gaseous InMe(hfac), name: (hexafluoroacetylacetonato)(methyl)indium by binary-encounter-Bethe (BEB) theory on G0W0 levels//ωB97X-D3(BJ) (remark: not checked against measurements) -> electron-impact total ionization cross section (TICS) at 10 eV 0.242 Å², electron-impact total ionization cross section (TICS) at 12 eV 0.845 Å², electron-impact total ionization cross section (TICS) at 15 eV 2.14 Å², electron-impact total ionization cross section (TICS) at 20 eV 5.99 Å², electron-impact total ionization cross section (TICS) at 30 eV 13.5 Å², electron-impact total ionization cross section (TICS) at 50 eV 21.5 Å²
unpassivated MgO(100) surface, ligand transfer O* + BBr3 → O-BBr2* + Br*, which hands Br to a top Mg atom (originally bonded to 5 O), surface area of 1.41 nm² per cell by r2SCAN+rVV10 (remark: the ligand ends on another atom) -> Br-Mg distance of the target bond in the product 4.08 angstrom, d_B-O (new bond, product) 1.34 angstrom
HfZrO4 (space group Pc), Ti on Hf's site next to interstitial H, polar orthorhombic phase, Hf and Zr in alternate (001) planes, charge -2, spin 1/2, about C1 symmetry, nucleus: O with 1 Ti at 2.05 Å, 2 Zr at 2.06 to 2.09 Å and 1 H at 2.32 Å, 2.05 Å from the atom with the most spin by r2SCAN on HSE06 geometries (remark: in a test radical the isotropic part was over 25% off the all-electron value) -> ¹⁷O A_iso 3.83 MHz, ¹⁷O dipolar hyperfine coupling T (A∥ = a_iso + 2T) -1.13 MHz
surface decomposition of SiBr2I2* to SiBrI2* + Br* on the Si termination of Mo5Si3(110) by r2SCAN+rVV10//rev-vdW-DF2 (remark: not checked against measurements) -> reaction energy for separately adsorbed reactants and products -0.32 eV